Simulation summary

Compound, Symmetry, Method, Result, expt.
molybdenum phosphide (MoP), Pnma, PBEsol, density 7.433 g/cm³; mean distance to the nearest neighbour 2.447 Å; lattice constant a 5.663 Å; lattice constant b 3.200 Å; lattice constant c 6.259 Å; mean distance from the Mo site to its 6 nearest neighbours 2.486 Å, "MoP (hexagonal, P-6m2): density 7.34 g/cm³ (298 K)"
InGa2BN4, Pm, PBE, density 6.048 g/cm³; mean distance to the nearest neighbour 1.802 Å; lattice constant a 5.048 Å; lattice constant b 3.130 Å; lattice constant c 5.580 Å; β of the conventional cell 90.35 °, -